DFT-PBEsol gives tetragonal In5 N2 P2 Sb1(100) surface (I-4m2, tetragonal) (film thickness 3.9 Å) a calculated bandgap energy of 0.1 eV.
DFT (r2SCAN) gives cubic Sn1 Ta1(001) surface (P2_13, cubic) (film thickness 10.8 Å) a calculated bandgap energy of 0.0 eV.
DFT (LDA) predicts that tetragonal C1 Hf2 In2 Ti4(101) surface (I4/mmm, tetragonal) (film thickness 19.6 Å) (remark: doubtful: it includes the strain energy of another functional's geometry) has a specific surface energy of 1.9 J m⁻².
HISS predicts that monoclinic ordered AlP0.6As0.4(010) surface (Cm, monoclinic) (film thickness 5.9 Å) (remark: doubtful: it includes the strain energy of another functional's geometry) has a specific surface energy of 1.1 J m⁻².
HISS gives orthorhombic Co1 Fe3 Mn1(100) surface (Imm2, orthorhombic) (film thickness 4.8 Å) (remark: doubtful: the cells may differ in a second way, such as a distortion that only some of them made, so their differences needn't come from the stated change) a WF of 3.8 eV.
vdW-DF-cx gives the Rh_Zr defect (8-fold site) in tetragonal Ge1 O8 Zr3 (I-42m, tetragonal) (1/6 substitution) (remark: doubtful: it includes the strain energy of another functional's geometry) a substitution energy E_sub of 11.3 eV.
MACE-MPA-0 (machine-learned potential) predicts that Rb2Cd2OSe2 (C2/m) (remark: without LO-TO splitting) has a maximum zone-center phonon frequency (no LO-TO splitting) of 502 1/cm.
DFT (r2SCAN) gives orthorhombic Co1 H3 Sc1 (Cmcm, orthorhombic) an electronic density of states near the Fermi level (within about 0.2 eV) of 0.194 states/eV per atom, an arithmetic mean of the Voigt and Reuss shear moduli of 80.30 GPa, a Hill-averaged Young's modulus of 198.8 GPa, a Poisson's ratio from the Hill-averaged bulk and shear moduli of 0.238, a polycrystalline longitudinal elastic wave velocity vl of 7.102 km/s and a S-wave velocity of the polycrystalline material of 4.166 km/s.